First-principles data

At the HSE level, SrAlLaIn in P4mm shows an elastic constant C33 of 50.00 GPa, an elastic constant C44 of 38.03 GPa, an isotropic Poisson ratio (VRH) of 0.251, a longitudinal sound velocity vl (polycrystalline) of 3.722 km/s, a polycrystalline shear wave velocity of 2.146 km/s and a Debye temperature from elastic constants of 226.8 K.
According to MACE-MPA-0 (machine-learned potential), CaPtP in I41md has a bulk elastic modulus of 99 GPa.
At the SevenNet-l3i5 (machine-learned potential) level, ordered In0.25Ga0.5Al0.25 in Pmmm, #47 (remark: doubtful: it relaxed to a cell whose proportions differ from the given one's by over 8%) shows a formation enthalpy of 0.0 eV/atom.
According to PET-OMat-S (machine-learned potential), Ca2YS3 in P-3m1 (+3% uniaxial strain along [0001], other dimensions held) has a frequency of the lowest Γ-point optical mode (negative values denote imaginary frequencies) of 106.4 cm^-1.